We ran DFT (r2SCAN) on intermetallic BaY2Pd3 (space group P4/mmm) and found that its mass density is 7.38 g/cm³, its decomposition energy ΔEd (compound minus competing phases) is 41 meV per atom, its energy of cohesion is 4.53 eV/atom and its density of states at the Fermi energy is 0.61 per eV per atom. We ran r2SCAN+rVV10 on AlITe (space group Pnma) and found that its mass density is 4.38 g/cm³, its decomposition energy ΔEd (compound minus competing phases) is -34 meV per atom and its energy of cohesion is 3.22 eV/atom. We ran DFT (r2SCAN) on BaHLuO2 (space group P3221) and found that its mass density is 7.22 g/cm³, its decomposition energy ΔEd (compound minus competing phases) is 4 meV per atom and its energy of cohesion is 5.54 eV/atom. When C2HgSb2Zr3 (space group R-3m) is calculated with DFT (r2SCAN), the mass density is 7.45 g/cm³, the decomposition energy ΔEd (compound minus competing phases) is 39 meV per atom, the energy of cohesion is 5.43 eV/atom and the density of states at the Fermi energy is 0.15 per eV per atom. We ran DFT (r2SCAN) on B2 BeCu and found that its mass density is 6.32 g/cm³, its decomposition energy ΔEd (compound minus competing phases) is -4 meV per atom, its energy of cohesion is 3.96 eV/atom and its density of states at the Fermi energy is 0.23 per eV per atom. We ran r2SCAN+rVV10 on Ruddlesden–Popper Cl2Cs2I2Sn and found that its mass density is 4.06 g/cm³, its decomposition energy ΔEd (compound minus competing phases) is -8 meV per atom and its energy of cohesion is 3.11 eV/atom. When AsIn2Sb (space group Pna21) is calculated with r2SCAN+rVV10, the mass density is 5.54 g/cm³ and the energy of cohesion is 3.01 eV/atom. We ran DFT (r2SCAN) on intermetallic TaMnRu2 (space group Fm-3m) and found that its mass density is 12.32 g/cm³, its decomposition energy ΔEd (compound minus competing phases) is -44 meV per atom, its energy of cohesion is 6.32 eV/atom and its density of states at the Fermi energy is 0.81 per eV per atom. When CaS24Sc22Se24Tc (space group P1) is calculated with DFT (r2SCAN), the mass density is 4.03 g/cm³ and the energy of cohesion is 4.80 eV/atom. When Al3SbTe3 (space group Pmn21) is calculated with r2SCAN+rVV10, the mass density is 4.49 g/cm³, the decomposition energy ΔEd (compound minus competing phases) is 36 meV per atom and the energy of cohesion is 3.47 eV/atom. We ran DFT (r2SCAN) on Ge6N11Sm3 (space group P4bm) and found that its mass density is 6.31 g/cm³ and its decomposition energy ΔEd (compound minus competing phases) is -37 meV per atom. We ran r2SCAN+U on iron(III) vanadate-II and found that its mass density is 3.96 g/cm³ and its decomposition energy ΔEd (compound minus competing phases) is 4 meV per atom. In the lab, FeVO4 (P-1) shows a density of 3650 kg/m³. We ran DFT (r2SCAN) on N3OZr3 (space group I-43m) and found that its mass density is 5.72 g/cm³, its decomposition energy ΔEd (compound minus competing phases) is 106 meV per atom, its energy of cohesion is 7.07 eV/atom and its density of states at the Fermi energy is 0.17 per eV per atom. We ran r2SCAN+rVV10 on intermetallic Na2Hg3In (space group P-6m2) and found that its mass density is 8.95 g/cm³, its decomposition energy ΔEd (compound minus competing phases) is -3 meV per atom, its energy of cohesion is 1.45 eV/atom and its density of states at the Fermi energy is 0.28 per eV per atom. When lithium metaantimonate (space group R3c) is calculated with r2SCAN+rVV10, the mass density is 5.77 g/cm³ and the energy of cohesion is 4.45 eV/atom. We ran DFT (r2SCAN) on Ni2Al2Ge (nickel aluminum germanide) (space group P3m1) and found that its mass density is 6.03 g/cm³, its decomposition energy ΔEd (compound minus competing phases) is 28 meV per atom, its energy of cohesion is 4.59 eV/atom and its density of states at the Fermi energy is 0.20 per eV per atom. When Li7BiS2 (lithium bismuth sulfide) (space group I4/mmm) is calculated with r2SCAN+rVV10, the mass density is 3.20 g/cm³, the decomposition energy ΔEd (compound minus competing phases) is 54 meV per atom and the energy of cohesion is 3.11 eV/atom. We ran DFT (r2SCAN) on Pb2Zr11N10 (space group P-3m1) and found that its mass density is 7.98 g/cm³, its energy of cohesion is 6.75 eV/atom and its density of states at the Fermi energy is 0.281 per eV per atom. We ran DFT (r2SCAN) on Mn2Co4AlAs (manganese cobalt aluminum arsenide) (space group I41/amd) and found that its mass density is 8.07 g/cm³, its decomposition energy ΔEd (compound minus competing phases) is -13 meV per atom, its energy of cohesion is 4.31 eV/atom and its density of states at the Fermi energy is 0.29 per eV per atom. We ran DFT (r2SCAN) on Zr6In2N (zirconium indium nitride) (space group Fm-3m) and found that its mass density is 7.19 g/cm³, its decomposition energy ΔEd (compound minus competing phases) is 79 meV per atom, its energy of cohesion is 5.49 eV/atom and its density of states at the Fermi energy is 0.92 per eV per atom. We ran DFT (r2SCAN) on calcium silicofluoride (space group R-3) and found that its mass density is 2.80 g/cm³, its decomposition energy ΔEd (compound minus competing phases) is -65 meV per atom and its energy of cohesion is 5.27 eV/atom. As measured, CaSiF6 (tetragonal) has a density of 2.662 g/cm³. We ran DFT (r2SCAN) on InGaN2 (space group P-4) and found that its mass density is 6.61 g/cm³, its decomposition energy ΔEd (compound minus competing phases) is 50 meV per atom and its energy of cohesion is 4.03 eV/atom. We ran DFT (r2SCAN) on intermetallic Mn5Fe5Ga2 (space group C2/m) and found that its mass density is 7.36 g/cm³, its decomposition energy ΔEd (compound minus competing phases) is 103 meV per atom, its energy of cohesion is 3.77 eV/atom and its density of states at the Fermi energy is 0.52 per eV per atom. We ran r2SCAN+rVV10 on SnGeF4 (space group Cmce) and found that its mass density is 4.57 g/cm³ and its energy of cohesion is 4.18 eV/atom. When Pa2AlC (protactinium aluminum carbide) (space group P63/mmc) is calculated with DFT (r2SCAN), the mass density is 10.54 g/cm³, the decomposition energy ΔEd (compound minus competing phases) is 192 meV per atom, the energy of cohesion is 6.22 eV/atom and the density of states at the Fermi energy is 1.47 per eV per atom. We ran DFT (r2SCAN) on RbK2PrV2O8 (space group C2/m) and found that its mass density is 3.60 g/cm³. We ran DFT (r2SCAN) on Sc2Hf4ZrNbN8 (space group P4/mmm) and found that its mass density is 9.98 g/cm³, its energy of cohesion is 7.16 eV/atom and its density of states at the Fermi energy is 0.313 per eV per atom. When Cu2Mg11Zn15Te27 (space group R3m) is calculated with DFT (r2SCAN), the mass density is 4.87 g/cm³, the decomposition energy ΔEd (compound minus competing phases) is 41 meV per atom and the energy of cohesion is 2.70 eV/atom. When intermetallic Cs2Na (space group P63/mmc) is calculated with r2SCAN+rVV10, the mass density is 1.78 g/cm³, the energy of cohesion is 0.83 eV/atom and the density of states at the Fermi energy is 0.657 per eV per atom. We ran r2SCAN+rVV10 on AlAsBe2GaSbTe2 (space group P21) and found that its mass density is 4.90 g/cm³, its decomposition energy ΔEd (compound minus competing phases) is 52 meV per atom and its energy of cohesion is 3.56 eV/atom. We ran r2SCAN+rVV10 on Co3FeNb2O9 (cobalt iron niobium oxide) (space group P-3) and found that its mass density is 5.84 g/cm³, its decomposition energy ΔEd (compound minus competing phases) is 64 meV per atom and its energy of cohesion is 5.96 eV/atom. When GeS (space group Ama2) is calculated with r2SCAN+rVV10, the mass density is 4.02 g/cm³, the decomposition energy ΔEd (compound minus competing phases) is 43 meV per atom and the energy of cohesion is 3.83 eV/atom. When GeS (Pnma) is measured, the cohesive energy is 715 kJ/mol (heats of formation). When GeS (amorphous) is measured, the density is 3.31 g/cm³ (freshly precipitated powder).